Computed values

Compound; Symmetry; System; Theory; Remark; Result
Ta₇V₆(101̄1) slab; R3̄m; slab thickness = 8.6 Å; r2SCAN meta-GGA; -; density of states within about 0.2 eV of the Fermi level 1.177 states/eV per atom
ZrCuGa(0 1 0) slab; Pnma; slab thickness = 6.2 Å; DFT-LDA; -; density of states within about 0.2 eV of the Fermi level 0.927 states/eV per atom
MnGaB; Cmmm; -; optB88-vdW; -; density of states within about 0.2 eV of the Fermi level 0.452 states/eV per atom
SrCuGe; P63/mmc; -; N12; -; density of states within about 0.2 eV of the Fermi level 0.773 states/eV per atom
YRh₂GaSi(1 0 0) slab; P4/nmm; slab thickness = 6.1 Å; HISS; -; density of states within about 0.2 eV of the Fermi level 0.286 states/eV per atom
MoPt₂; Immm; -; rev-vdW-DF2; -; "density of states within about 0.2 eV of the Fermi level 0.633 states/eV per atom; mean Fermi velocity 5.179 10⁵ m/s"
Hf₄MoPd₃(1 1 0) slab; P4/mmm; slab thickness = 9.2 Å; HSE06 hybrid DFT; -; density of states within about 0.2 eV of the Fermi level 0.626 states/eV per atom
MoVTe₄; Cm; ultrathin sheet, 2L; r2SCAN meta-GGA; -; density of states within about 0.2 eV of the Fermi level 0.477 states/eV per atom
CrIr₂Rh(1 0 0) slab; I4̄m2; slab thickness = 3.8 Å; r2SCAN meta-GGA; doubtful; "density of states within about 0.2 eV of the Fermi level 1.234 states/eV per atom; spin polarisation near the Fermi level 38.57 %; largest spin moment on one atom 3.623 μB"
W₃RuIr₂(1 1 0) slab; P4/mmm; slab thickness = 7.8 Å; DFT (PBEsol); -; density of states within about 0.2 eV of the Fermi level 1.044 states/eV per atom
Pt₂AgZn₂; -; film with its surfaces parallel to the (100) planes, roughly 7 angstroms thick, using the ordered phase's crystallographic axes; DFT (PBEsol); -; density of states within about 0.2 eV of the Fermi level 0.302 states/eV per atom
Mg2ZrTi; P4mm; (110) surface, 10.5 Å film; DFT (PBEsol); -; density of states within about 0.2 eV of the Fermi level 1.200 states/eV per atom
MgIn₂(0 1 0) slab; Cm; slab thickness = 10.0 Å; r2SCAN meta-GGA; doubtful; density of states within about 0.2 eV of the Fermi level 0.386 states/eV per atom
D019 Ni₃Sn(101̄0) slab; -; slab thickness = 4.5 Å; WC; -; density of states within about 0.2 eV of the Fermi level 1.696 states/eV per atom
Nb₂W₅(0001) slab; R3̄m; slab thickness = 12.9 Å; r²SCAN+SOC; -; density of states within about 0.2 eV of the Fermi level 0.632 states/eV per atom
Mg3MnO4; I4/mmm; (100) surface, 6.4 Å film; DFT (PBEsol); not the ground state; "density of states within about 0.2 eV of the Fermi level 0.036 states/eV per atom; spin polarisation near the Fermi level 84.75 %; largest spin moment on one atom 4.203 μB"
YbZnSn(101̄0) slab; P6₃mc; slab thickness = 11.9 Å; optPBE-vdW; doubtful; density of states within about 0.2 eV of the Fermi level 0.465 states/eV per atom
Mg₃Pt₇(1 0 0) slab; C2/m; slab thickness = 20.8 Å; HISS; -; density of states within about 0.2 eV of the Fermi level 0.458 states/eV per atom
Ba2LaRhO6; Fm-3m; (110) surface, 12.0 Å film; DFT (PBEsol); -; "density of states within about 0.2 eV of the Fermi level 0.412 states/eV per atom; spin polarisation near the Fermi level -76.05 %; largest spin moment on one atom 1.007 μB"
Mn2Ni4Zn3; C2/m; -; HSE06 hybrid DFT; -; "density of states within about 0.2 eV of the Fermi level 0.304 states/eV per atom; spin polarisation near the Fermi level -25.31 %; largest spin moment on one atom 3.982 μB"
Sc₂Rh₃Ga(101̄0) slab; P3̄m1; slab thickness = 7.6 Å; r²SCAN+SOC; -; density of states within about 0.2 eV of the Fermi level 0.530 states/eV per atom
Zn2In3; P4/mbm; (100) surface, 14.4 Å film; r²SCAN+SOC; -; density of states within about 0.2 eV of the Fermi level 0.337 states/eV per atom
Mg₅IrPd₄; P4/mmm; -; BEEF-vdW; -; density of states within about 0.2 eV of the Fermi level 0.294 states/eV per atom
CrNi₅; P4/mmm; -; PBEsol+SOC; -; "density of states within about 0.2 eV of the Fermi level 1.514 states/eV per atom; largest spin moment on one atom 0.620 μB; largest orbital moment on one atom, in size 0.047 μB"